DFT results

With ωB97M(2)//PBE0-D3(BJ), we obtain for the gas-phase reaction SiMe3(NC4H8) + HF → SiMe2F(NC4H8) + CH4 (NC4H8: pyrrolidino) a reaction enthalpy at 298 K of -162.1 kJ/mol.
With scalar-relativistic Hartree-Fock, we obtain for the isolated neutral V–W diatomic system (lowest-energy state found, with respect to the isolated atoms) (remark: not checked against measurements) a V(r = 0.7 Å) of 659.1 eV, a V(r = 0.8 Å) of 374.4 eV and a V(r = 0.9 Å) of 217.6 eV.
Calculations on the band of the bend of OH bonded to two Hf (mixed with the Hf-O stretch of OH bonded to two Hf; the lower in wavenumber of 2 such; one mode per cell) at the reacting site after the step Hf-O-H* + HfCl4 → Hf-O-HfCl3* + HCl (earlier: HfCl4 binds at O-H and loses Cl as HCl, then H2O replaces the grafted group's Cl with OH, releasing HCl (three times)) on (101)-oriented alpha-cristobalite SiO$_2$ with 4.9 Q3 Si-OH surface sites per nm² (1.6 nm² supercell) with rev-vdW-DF2 (remark: such values missed their lab check in r2SCAN+rVV10; the product may have lower forms) yield a vibrational frequency in the harmonic approximation of 458 cm^-1.
With r2SCAN with HSE06 band edges, we obtain for Al on C's site in 3C-SiC [F-43m] (remark: a further charge may be stable; a charge may not be stable; this method missed its lab check) a max. stable charge state q of 5 e.